Task: estimate the DFT-r2SCAN result for SrS3 (strontium trisulfide) (space group Aea2).
Answer: density 3.03 g/cm³, energy above competing phases 32 meV/atom and cohesive energy 3.86 eV/atom